DFT results

When Nb substituting for Ta in Ti2TaSi6 (space group No. 21) (substituted fraction x = 1/4) is calculated with rev-vdW-DF2 (remark: doubtful: it includes the strain energy of another functional's geometry), the energy of substitution is -0.18 eV.
We ran LDA on the (110) facet of Ag2Cu3Al (space group No. 10) (film 9.4 angstroms in thickness) (remark: doubtful: it includes the strain energy of another functional's geometry) and found that its surface energy per unit area is 1.45 J/m2.